Calculated properties

Calculations on an N atom (bonded to 2 C and Hf; one of 2 alike) of intact adsorbed HfCp(NMe2)3 on hydroxylated m-HfO2(001) at a bridging OH coverage of 7.6 nm⁻² (coverage 0.95 per nm²) with PBEsol ΔSCF on r2SCAN+rVV10 geometries (remark: not checked against measurements; partly dissociated, with a bond stretched by over 18%; at best metastable, as a reacted form is lower) yield a core-level N 1s binding-energy shift (relative to N bonded to 2 C and Hf in gaseous HfCp(NMe2)3, a mean over 3 such atoms) of -0.43 eV.
With HSE06 ΔSCF on r2SCAN+rVV10 geometries, we obtain for an N atom (in C7H12HfN; bonded to 2 C and Hf; accepting an H bond from O) of the adsorbed product of the step O-Hf(C5H5)(NMe2)2* + H2 → O-HfH(C5H5)(NMe2)* + HNMe2 (earlier: HfCp(NMe2)3 binds at O-H and loses NMe2 as HNMe2) on α-cristobalite SiO2(101) surface with 4.9 single silanol groups per nm² (coverage 0.61 per nm²) (remark: not checked against measurements; the product may have lower forms) a core-level N 1s binding-energy shift (relative to N bonded to 2 C and Hf in gaseous HfCp(NMe2)3, a mean over 3 such atoms) of 0.89 eV.